Simulation summary

At the r2SCAN level, Tc5Co (Cmmm) shows a bulk modulus of 292 GPa.

At the r2SCAN level, scheelite-type HfSiO₄ (I4₁/a, #88) shows a bulk modulus of 257 GPa.

At the r2SCAN level, BaHg (Pm-3m, #221) shows a bulk modulus of 27 GPa.

According to r2SCAN+rVV10, GeSbTe₃ (R-3, #148) has a bulk modulus of 25 GPa.

At the r2SCAN level, Mn₂FeGeN (P4/mmm, #123) shows a bulk modulus of 117 GPa.

At the r2SCAN level, SrGe(PO4)2 (C2/c) shows a bulk modulus of 86 GPa.

According to r2SCAN, Y₃Fe₂Ge₇ (Cmmm, #65) has a bulk modulus of 90 GPa.

At the r2SCAN level, Gd₃AlO (Pm-3m, #221) shows a bulk modulus of 85 GPa.